Q: What does r²SCAN give for orthorhombic ZnBeTe$_{2}$ (space group #31) (under uniaxial strain of -2.4% in the [001] direction)?
A: The longest Be bond length in the first coordination shell is 2.489 angstrom and the mean strain normal to the load axis is 0.793 %.

Q: What does r²SCAN give for orthorhombic ZnBeSe$_{2}$ (space group #33) (external pressure of 3 GPa)?
A: The longest Be bond length in the first coordination shell is 2.222 angstrom and the ΔV/V$_{0}$ is -3.787 %.

Task: estimate the HSE result for triclinic Sn$_{2}$BeMgP$_{2}$As$_{2}$ (space group #1) ((001)-plane biaxial strain: +2%).
Answer: longest Be bond length in the first coordination shell 2.336 angstrom and (001) out-of-plane strain -1.868 %

Task: estimate the HSE result for orthorhombic Hg$_{3}$BeS$_{2}$Se$_{2}$ (space group #42) ((001)-plane biaxial strain: +2%).
Answer: longest Be bond length in the first coordination shell 2.293 angstrom and (001) out-of-plane strain -2.606 %

Q: What does r²SCAN give for orthorhombic Be$_{4}$SO$_{3}$ (space group #38) ((001)-plane biaxial strain: -2%)?
A: The longest Be bond length in the first coordination shell is 1.771 angstrom and the (001) out-of-plane strain is 1.092 %.

Q: What does r²SCAN give for Be4Si3CN8 (space group C2) (-1.2% uniaxial strain along [001])?
A: The longest Be bond length in the first coordination shell is 1.888 angstrom and the mean strain normal to the load axis is 0.247 %.

Task: estimate the r²SCAN result for monoclinic Zn$_{5}$BeSSe$_{5}$ (space group #6) (external pressure of 1.5 GPa).
Answer: longest Be bond length in the first coordination shell 2.321 angstrom and ΔV/V$_{0}$ -2.057 %